Calculated properties

tetragonal (P42/nmc) HfO2 with In on 12.5% of the cation sites and compensating vacancies on 3.12% of the O sites, stress-free, one quasi-random Hf28In4O62 cell
functional: r2SCAN
remark: not checked against measurements; the tetragonal cell is distorted, and is tetragonal only on average; the cell is held, and may deform if free
ε∞ (mean): 4.67

iron-doped Hf0.5Zr0.5O2 in the polar Pca2_1 phase, Fe on 18.8% of cation sites with compensating V_O on 4.69% of O sites, relaxed lattice parameters and positions (zero stress), one Hf13Zr13Fe6O61 SQS, no configurational averaging
functional: r2SCAN+rVV10
remark: not checked against measurements; an electronic state is unsure
ε∞ (mean): 5.17

t-phase HfO2 (space group P42/nmc) with 6.25 cation% La and 6.25 cation% Nb, in-plane lattice fixed to the polar phase's (001) plane at 0% biaxial strain, most stable orientation of this phase, one Hf28La2Nb2O64 special quasirandom structure
functional: r2SCAN+rVV10
remark: not checked against measurements; the tetragonal cell is distorted, and is tetragonal only on average
ε∞ (mean): 4.81

tetragonal HfO2 in P42/nmc with Al at 12.5% and Ce at 6.25% of the cation sites and O vacancies at 3.12% of the O sites for charge neutrality, relaxed lattice parameters and positions (zero stress), one Hf26Al4Ce2O62 SQS, no configurational averaging
functional: PBEsol
remark: not checked against measurements; the tetragonal cell is distorted, and is tetragonal only on average
ε∞ (mean): 5.05